Calculated properties

At the DFT-PBEsol level, the trigonal BaScIrO6(11-20) surface (P312) (5.3 Å thick film) shows a total magnetic moment per atom of 0.00 μ_B/atom.